Ta₂Co₃Ru₃ (Fmmm)
functional: HSE06
calculated band gap: 0.00 eV

Sr₂PdSe (R-3m)
functional: LDA+SOC
calculated smallest direct gap: 0.672 eV

BaPd₂Sn₂ (C2/m)
functional: MACE-MPA-0 (machine-learned potential)
shear modulus (Hill average): 16.47 GPa
Young's modulus (Hill average): 44.61 GPa
Poisson's ratio (Hill average): 0.354
longitudinal speed of sound in a polycrystal: 3.129 km/s
transverse speed of sound in a polycrystal: 1.486 km/s
elastic Debye temperature: 167.7 K

IrAl3 (P2/c)
functional: r²SCAN
density: 7.856 g/cm³
mean distance to the nearest neighbour: 2.617 Å
lattice constant a: 4.594 Å
lattice constant b: 5.378 Å
lattice constant c: 4.935 Å
β of the conventional cell: 108.7 °

VFeF6 (R-3)
functional: MACE-MPA-0 (machine-learned potential)
lowest optical phonon at the zone centre (negative if imaginary): 37.43 cm⁻¹

anti-CdI2-type Ta₂C
functional: HSE06
density of states within about 0.2 eV of the Fermi level: 0.205 states/eV per atom

AlIn₃P₂AsSb (P1)
functional: HSE06
formation energy: -0.36 eV/atom

Lu₂Ti₂O₇ (C2/m)
functional: r2SCAN+SOC
volume: 14.2 Å³/atom

SnSb₂Te₄ (R-3m), ε_biax = -1.2% in the (0001) plane
functional: LDA
lowest optical phonon at the zone centre (negative if imaginary): 38.47 cm⁻¹

Ti₂MoWS₂Te₆ (Cm)
functional: SCAN+rVV10
remark: doubtful: it includes the strain energy of another functional's geometry
energy of mixing from TiMoSTe3 and TiWSTe3 in the P3m1 structure: -0.743 meV/atom

CaMgSb (I4/mmm)
functional: PBEsol
remark: without LO-TO splitting
highest zone-center phonon: 246 cm-1

ZrPd₂Ag (I4/mmm)
functional: PBEsol
remark: without LO-TO splitting
highest zone-center phonon: 192 cm-1